Computed values

triclinic V₃Pb₂O₉ (P1) was studied in r²SCAN+U, where its stiffness coefficient c44 equals 31.0 GPa, its stiffness coefficient c55 equals 32.2 GPa, its stiffness coefficient c66 equals 31.3 GPa, its stiffness coefficient c14 equals 9.4 GPa, its stiffness coefficient c15 equals 4.2 GPa and its stiffness coefficient c16 equals 22.4 GPa.
Within r²SCAN+rVV10, C12H14Cu3N16O6 (P-1) is found to have a calculated smallest direct band-gap energy Eg,dir of 1.12 eV.
ScHf2TaC4 (P2/m) was studied in DFT-r2SCAN, where its V/N equals 12 A^3/atom.
C38H32As2 (C2) was studied in r²SCAN+rVV10, where its electron effective mass along the b axis equals 5.2 m0, its conduction-band effective mass at 24° from the normal to the (001) plane equals 13 m0 and its me* (2° from [10−1]) equals 14 m0.
Within DFT-r2SCAN, hexagonal TiHf₆Sb₂ (P-62m) is found to have a λ_dip (reflectance) of 690 nm and a dip reflectance of 53 %.
Within r²SCAN+U, Sr4Y2Cu4Fe2O15 (Fmmm) is found to have a magnetic moment of 0.0 μB/atom.
Within r²SCAN shifted to the HSE06 gap, trigonal Ca₃P₂S₈ (P-3m1) is found to have a RI (long-wavelength limit) of 2.30, an ε_inf of 5.28, a RI at 589 nm of 2.40, a birefringence Δn at long wavelengths of 0.056, a birefringence at 589 nm of 0.055 and a direct optical absorption onset E_onset at 1 μm⁻¹ of 3.44 eV.
Within r²SCAN+rVV10, monoclinic C₈HN₄O₂Rb (P2₁/c) is found to have an EFG Vzz (Rb) of -1.29 ×10²¹ V/m², an EFG asymmetry parameter η at the Rb site of 0.91, a modulus of the rubidium nuclear quadrupole coupling e²Qq/h of 4.18 MHz, a highest NQR transition frequency for Rb of 2.36 MHz, an EFG Vzz (H) of 3.36 ×10²¹ V/m² and an EFG asymmetry parameter η at the H site of 0.13.
Within DFT-r2SCAN, orthorhombic GaCaSrSi (Amm2) is found to have an interband contribution to ε2 at 0.5 eV of 2.4, an interband contribution to ε2 at 0.75 eV of 4.4, an interband contribution to ε2 at 1 eV of 9.6, an interband contribution to ε2 at 1.25 eV of 8.7, an interband contribution to ε2 at 1.5 eV of 13 and an interband contribution to ε2 at 2 eV of 17.
Within r²SCAN+rVV10, K2PbBr4 (Cmmm) is found to have a V/N of 39 A^3/atom.
Within DFT-r2SCAN, rhombohedral ZnPd₂Sc₄ (R-3m) is found to have a Sc 3d projected DOS at the Fermi level (states/eV per Sc atom) of 0.74, a Pd 4d projected DOS at the Fermi level (states/eV per Pd atom) of 0.098 and a Zn 3d projected DOS at the Fermi level (states/eV per Zn atom) of 0.017.
Within DFT-r2SCAN, HfNb2Co9 (R-3m) is found to have an EFG Vzz (Hf) of 18.7 ×10²¹ V/m², an EFG asymmetry parameter η at the Hf site of 0.00, a modulus of the hafnium nuclear quadrupole coupling e²Qq/h of 1527 MHz, a highest NQR transition frequency for Hf of 327 MHz, an EFG Vzz (Nb) of 5.46 ×10²¹ V/m² and an EFG asymmetry parameter η at the Nb site of 0.00.
Within DFT-r2SCAN, monoclinic K₂Cu₃ZnP₃O₁₂F (P2₁/m) is found to have a shortest P–O distance of 1.52 Å, a shortest Cu–O distance of 1.90 Å, a shortest Cu–F distance of 1.93 Å, a shortest Zn–O distance of 1.93 Å, a shortest K–F distance of 2.67 Å and a shortest K–O distance of 2.77 Å.
monoclinic Zn₃RhY (P2₁/m) was studied in DFT-r2SCAN, where its energy width ΔE of the hyperbolic window equals 0.00 eV and its ⟨ε2^inter⟩ (800–2500 nm) equals 40.
The 193Ir nuclear gamma resonance (NGR) spectrum of monoclinic IrBa₆P₂I₃ (C2/m) was studied in r²SCAN+rVV10, where its Ir isomer shift relative to Ir metal equals 3.23 mm/s.
triclinic Ca₃SiO₄Br₂ (P-1) was studied in DFT-HSE06, where its calculated energy gap equals 5.8 eV.